First-principles data

PBEsol on HSE06 geometries run on zircon-type hafnium silicate, V_Hf center, charge -1, spin 1/2, about C1 symmetry, nucleus: Si with 4 O at 1.61 to 1.69 Å, 1.69 Å from the atom with the most spin (remark: this charge is never the stable one) finished: atomic spin population (Voronoi partitioning) = -0.004 electrons
DFT-LDA run on Ca/Ti co-substituted wurtzite GaN with cation-site fractions of 16.7% Ca and 16.7% Ti, (0001) epitaxial film, -2% biaxial strain, alloy modeled by one Ga32Ca8Ti8N48 SQS (remark: not checked against measurements) finished: longitudinal sound velocity v33^D = 7.34 km/s
one-shot HSE06 on r²SCAN+rVV10 orbitals and geometries run on a free-standing (110) film of 8 cation layers cut from tetragonal (P42/nmc) HfO2, indexed on a 3.6 × 3.6 × 5.2 Å cell, with 2 × (O replaced by 2 F) on each face per 26 Å² cell (remark: not checked against measurements; it may have no barrier to the lower form; only metastable; the k-mesh can miss a band edge) finished: bulk-based electron affinity of the surface with the higher vacuum level = 2.55 eV, E_vac − E_CBM(bulk) at the face with the lower vacuum level = 2.52 eV
DD-PBE0 on HSE06 geometries run on beta-silicon nitride, V_Si–C_Si complex, charge 0, spin 1, about C1 symmetry, nucleus: Si with 4 N at 1.70 to 1.80 Å, 1.7 Å from the atom with the most spin (remark: the ground state is unsure; the isotropic part lacks core polarization) finished: ²⁹Si a_iso = 15.8 MHz, ²⁹Si dipolar hyperfine coupling T (A∥ = a_iso + 2T) = -0.84 MHz
harmonic transition-state theory on r²SCAN+rVV10//rev-vdW-DF2 run on the reaction SiF2* → SiF* + F* on Si-terminated Mo3Si(110) (remark: the same calculation in rev-vdW-DF2 missed its lab check on barriers) finished: log10 of the forward rate constant in s⁻¹ at 200 °C = 5.4, log10 of the forward rate constant in s⁻¹ at 300 °C = 6.6, log10 of the forward rate constant in s⁻¹ at 400 °C = 7.4, base-10 logarithm of the per-site reverse rate constant in s⁻¹ at 300 °C and unit coverages = 8.2, log10 of the reactive sticking probability at 300 °C = 0.0
r²SCAN-D4//PBE0-D3(BJ) run on gas-phase reaction SnH3(SH) → SnH2 + H2S (remark: not checked against measurements) finished: one-step enthalpy of the transition state relative to the reactants at 298 K = 161.0 kJ mol⁻¹
r²SCAN-D4/SMD//B3LYP-D4 run on aqueous cleavage of the Sn-O bond of Sn(CH3)(OH)2-OSn(OH)2CH3 (a cluster model of a tin-oxo resist) by H2O2 (keeping its O-O bond), with 3 extra explicit water molecules and 1 M etchant, route where the new group first attaches to the metal (remark: this method missed its lab check; the metal has fewer neighbors than in many solids, so may react far more easily than its film; the metal may hold too few waters; ωB97M-V's barriers on metals are below measured ones; forms with a further bridge, which can be much lower, were left out) finished: free energy of activation ΔG_act (25 °C, max. rise from reactants or any prior minimum) = 27.3 kJ mol⁻¹, log10(k_Eyring/s⁻¹) per bond at 25 °C with 1 mol/L etchant = 8.0
DD-PBE0 on HSE06 geometries run on sapphire (alumina), H_i–H_i complex, charge +1, spin 1/2, about C1 symmetry, nucleus: O with 4 Al at 1.86 to 2.00 Å and 2 H at 1.99 to 2.12 Å, 2.12 Å from the atom with the most spin (remark: this charge is never the stable one) finished: isotropic ¹⁷O HFCC = -29.1 MHz, anisotropic part b of the ¹⁷O hyperfine interaction (A∥ = a_iso + 2b) = -9.29 MHz, ¹⁷O quadrupole coupling constant = 2.12 MHz, atomic spin population (Voronoi partitioning) = 0.050 electrons